DFT (PBEsol) run on PdNiIn₂ in Fm3̄m finished: bulk modulus = 138 GPa
mBEEF run on MgAu₂Sn in Fm3̄m finished: volume = 18.7 A^3/atom